amorphous Al2O3 on monolayer WSe2, O dangling bond (backed by two Al) (charge -1; 1.5 Å into the amorphous Al2O3 from the interface; nearest its centre are O at 0.0 Å, Al at 1.7 Å and Al at 1.7 Å) in a stack by PBEsol on HSE06+D3(BJ) geometries (remark: atoms' shifts narrowly missed their lab check; one small model of the interface) => initial-state Se 3d binding energy shift due to the defect, for a single atom 3.4 Å from the defect centre -0.45 eV, initial-state Se 3d binding energy shift due to the defect, for a single atom 3.5 Å from the defect centre -0.36 eV, initial-state Al 2p binding energy shift due to the defect, for a single atom 3.6 Å from the defect centre -0.32 eV